Computed values

* hexagonal GeO2, (Al_{Ge}–V_{O}) defect complex, charge 0, spin 1/2, about C1 symmetry, nucleus: Ge with 4 O at 1.73 to 1.75 Å, 3.17 Å from the atom with the most spin: DD-PBE0 on HSE06 geometries (remark: the isotropic part lacks core polarization) isotropic ⁷³Ge hyperfine constant -22.0 MHz, ⁷³Ge axial hyperfine parameter b (defined by A∥ = a + 2b) -1.09 MHz
* diamond-cubic Ge, (Ga_{Ge}–V_{Ge}) defect complex, at the measured lattice, charge -2, spin 1/2, about Cs symmetry, nucleus: Ge with 4 Ge at 2.45 to 2.48 Å, 4.29 Å from the atom with the most spin, mean of 2 alike: PBEsol on HSE06 geometries (remark: probably depends on the cell's size; sensitive to the k-mesh; the isotropic part lacks core polarization) isotropic ⁷³Ge hyperfine constant -3.72 MHz, ⁷³Ge axial hyperfine parameter b (defined by A∥ = a + 2b) -1.08 MHz